Calculated properties

1. cubic Ba₂ScVO₆ (Fm-3m): derived from G0W0 with the Bethe-Salpeter equation (from r2SCAN) computed absolute deviation of the optical gap from 2.1 eV 0.01 eV
2. LuN (Fm-3m): derived from G0W0 with the Wannier-Mott model (from r2SCAN) computed absolute deviation of the optical gap from 2.1 eV 1.32 eV